Calculated properties

[r2SCAN+SOC] Ta₅Ru₆Pt (001) [Immm, No. 71], thickness t = 19.0 Å: computed bandgap energy = 0.00 eV
[HSE06+D3] H6NC2OCl [P21/m]: computed largest energy gap near the Fermi level = 5.851 eV, computed electronic gap between occupied and empty levels = 5.851 eV
[r²SCAN] TaRh₂ [Cmmm, No. 65]: a = 3.917 angstrom, b = 12.01 angstrom, c-axis length = 3.813 angstrom, density ρ = 14.32 g cm⁻³, average distance from each atom to its closest neighbor = 2.691 angstrom, shortest nearest-neighbor distance = 2.658 angstrom
[GGA-PBEsol] ZrTaNi₂Ge₄ [P4mm, No. 99]: computed bandgap energy = 0.00 eV
[EAM (force field)] Ta₆Al₇ (101̄1) [R3̄m, No. 166], thickness t = 13.1 Å: surface energy = 1.50 J/m²
[r²SCAN] VAl₁₂ [Im3̄, No. 204], germanium at the aluminum position, site fraction 1/24: a = 7.520 angstrom, mean distance between the dopant and its 11 nearest neighbours = 2.815 angstrom, volumetric strain based on volume per atom = -0.205 %
[r²SCAN] Pt₃Te₈ [R3̄, No. 148], neutral hydrogen at an interstitial site, 33-atom supercell, Te-rich conditions: formation enthalpy = 0.58 eV
[DFT-LDA] Te (tellurium) [Pm3̄m, No. 221], (001) slab, thickness t = 9.5 Å: surface energy = 0.30 J/m²
[HSE] Sc3ZnC [Cmcm]: DOS within ~0.4 eV of EF = 0.703 states/eV per atom, Hill shear modulus = 43.80 GPa, E_Hill = 111.1 GPa, polycrystalline Poisson's ratio ν (Hill average) = 0.268, longitudinal sound speed in the polycrystalline material = 5.991 km/s, transverse sound velocity vt of the polycrystalline aggregate = 3.373 km/s
[PBEsol+D3(BJ)] GaAl₃N₂P₂ [P3m1, No. 156] (remark: doubtful: it includes the strain energy of another functional's geometry): E_form = -0.59 eV atom⁻¹
[r²SCAN] Zr₄NiZn₃ [P4/mmm, No. 123], copper at the zinc position (site 2 of 2), site fraction 1/12: a = 3.276 angstrom, c-axis length = 13.23 angstrom, mean distance between the dopant and its 8 nearest neighbours = 2.842 angstrom, volumetric strain based on volume per atom = -0.378 %
[GGA-PBEsol] CdZnS2 [Pna21], (010) surface, 11.9 Å film: surface energy = 0.43 J/m²